[RPBE ΔSCF on r2SCAN+rVV10 geometries] adsorbate-free (111) surface of CoSi₂ with Si/Co/Si as its top three atomic layers, surface Co atom (bonded to H and 7 Si, and to B of the adsorbate; 0.4 Å below the adsorbate-free surface's top heavy atom) beside intact adsorbed BH3, adsorbed at an areal density of 0.91/nm² (remark: its lab check passed, but had no case like this): core-level Co 2p3/2 binding-energy shift (relative to the substrate's own line) = -0.08 eV
[r2SCAN ΔSCF on r2SCAN+rVV10 geometries] pristine aluminum (111) substrate, Co atom (in C5H5Co; bonded to 5 C, and to 4 Al of the surface) of the adsorbed product of the step Co(C5H5)(CO)* → Co(C5H5)* + CO* (earlier: CoCp(CO)2 dissociates at its bond to CO), adsorbed at an areal density of 0.91/nm² (remark: not checked against measurements; the product may have lower forms; less sure for a transition metal in a compound): core-level Co 2p3/2 binding-energy shift (relative to Co bonded to 7 C in gaseous CoCp(CO)2, after adding the adsorbate-free surface's work function) = -3.89 eV, initial-state part of the Co 2p3/2 shift (relative to Co bonded to 7 C in gaseous CoCp(CO)2, after adding the adsorbate-free surface's work function) = -0.70 eV, final-state (screening) part of the Co 2p3/2 shift (relative to Co bonded to 7 C in gaseous CoCp(CO)2, after adding the adsorbate-free surface's work function) = -3.19 eV
[PBEsol ΔSCF on r2SCAN+rVV10 geometries] pristine cobalt (0001) substrate, surface Co atom (bonded to H and 9 Co, and to C of the adsorbate; 0.1 Å above the adsorbate-free surface's top heavy atom) beside intact adsorbed AlMe2Cl, adsorbed at an areal density of 1.19/nm² (remark: its lab check passed, but had no case like this; partly dissociated, with a bond stretched by over 18%; at best metastable, as a reacted form is lower; about the mean of a spin-split line): core-level Co 2p3/2 binding-energy shift (relative to the substrate's own line) = -0.15 eV